Boltzmann equation in PET-OMat, on a structure that the potential relaxed and DFT didn't predicts that Dy2NiPtO6 (dysprosium nickel platinum oxide) in No. 14 (temperature: 300) (remark: without scattering by spins) has a mean lattice thermal conductivity at 300 K by the Boltzmann equation in a learned potential of 3.38 W/(m K), a lattice thermal conductivity in its best direction at 300 K by the Boltzmann equation in a learned potential of 3.89 W/(m K), a lattice thermal conductivity in its worst direction at 300 K by the Boltzmann equation in a learned potential of 3.05 W/(m K), a mean lattice thermal conductivity with one isotope of each element at 300 K by the Boltzmann equation in a learned potential of 3.39 W/(m K), a lattice thermal conductivity along a at 300 K by the Boltzmann equation in a learned potential of 3.11 W/(m K) and a lattice thermal conductivity along b at 300 K by the Boltzmann equation in a learned potential of 3.89 W/(m K).